DFT results

Q: What does r2SCAN on HSE06 geometries give for an oxygen divacancy (V_O–V_O) in baddeleyite (zirconium dioxide) (charge +1, spin 1/2, on the O site with 4 Zr at a mean 2.21 Å and the O site with 3 Zr at a mean 2.09 Å, about C1 symmetry, nucleus: Zr with 6 O at 2.05 to 2.18 Å, 4.14 Å from the atom with the most spin)?
A: The net spin on the atom (in its Voronoi cell) is 0.177 electrons.

Q: What does ωB97M-V//ωB97X-D3(BJ) give for the gas-phase dissociation Se(OMe) → Se + OCH3 (remark: not checked against measurements)?
A: The bond dissociation energy at 0 K is 2.34 eV.

Task: estimate the rev-vdW-DF2 result for Ir(acac)(CO)2 adsorbed on Al/Ir-terminated IrAl(110) (acac: acetylacetonate).
Answer: shortest bond from adsorbate Ir to surface Al 2.45 Å, shortest bond from adsorbate Ir to surface Ir 2.77 Å, shortest bond from adsorbate C to surface Ir 1.98 Å, longest C-C bond length within the adsorbate 1.50 Å, Ir-O bond length within the adsorbate 2.04 Å and longest C-O bond length within the adsorbate 1.29 Å

Q: What does DFT (r2SCAN) give for O on N's site at the top of the slip by 1/2[1-10] on (110) in TiN in Fm-3m?
A: The Bader charge of O (on the site nearest the fault plane) is -1.43 e, the distance from O to its nearest atom (on the site nearest the fault plane) is 2.047 Å, the Bader charge of O (far from the fault) is -1.45 e, the distance from O to its nearest atom (far from the fault) is 2.202 Å and the relaxation volume (far from the fault) is 0.9 Å³.

Q: What does r2SCAN+rVV10 give for one Kr atom in glassy SiO₂ (transition state at a single cell's bottleneck: centre to nearest atom of the empty glass 2.58 Å, ring composition 9 Si and 9 O, shortest guest–glass separation Kr···O 2.84 Å) (remark: a learned potential made the glass)?
A: The Bader charge of Kr is 0.02 e, the largest displacement of an atom of the glass is 0.35 Å and the strain energy of the glass is 0.19 eV.

Q: What does DFT (r2SCAN) give for monoclinic (P21/c) Hf₀.₅Zr₀.₅O₂ where Gd occupies 6.25% of the cation sites and F occupies 3.12% of the anion sites (unstressed, disorder represented by a single Hf₁₅Zr₁₅Gd₂O₆₂F₂ quasirandom cell) (remark: not checked against measurements)?
A: The mean optical permittivity is 4.60.

Task: estimate the PBE0-D3(BJ)//ωB97X-D3(BJ) result for the gas-phase dissociative ionization e⁻ + ZnMe(CF3) → ZnMe⁺ + CF3 + 2 e⁻ (remark: not checked against measurements).
Answer: thermochemical threshold energy at 0 K 10.33 eV

Task: estimate the PBEsol on rescaled r2SCAN geometries result for the Mg-N pair (Mg on Cu's site and interstitial N) in Cu in Fm-3m (108-site supercell) (remark: not checked against measurements).
Answer: binding energy (of the most stable configuration found, positive if they attract) 0.339 eV